Simulation summary

Calculations on LiCrAmF6 (P21/c) with r2SCAN+U yield a nearest neighbours (Li–F) of 1.92 Å, a nearest neighbours (Cr–F) of 1.95 Å and a nearest neighbours (Am–F) of 2.34 Å.

With r2SCAN, we obtain for Pd2Cu2Au7 (Immm) a nearest neighbours (Cu–Au) of 2.56 Å and a nearest neighbours (Pd–Cu) of 2.56 Å.

With r2SCAN, we obtain for Pr3Co3Ga (Cmcm) a nearest neighbours (Co–Co) of 2.32 Å, a nearest neighbours (Co–Ga) of 2.51 Å and a nearest neighbours (Pr–Co) of 2.88 Å.

Calculations on Rb4TlCu3F12 (Im-3m) with r2SCAN+U yield a nearest neighbours (Cu–F) of 1.90 Å, a nearest neighbours (Tl–F) of 2.32 Å and a nearest neighbours (Rb–F) of 2.99 Å.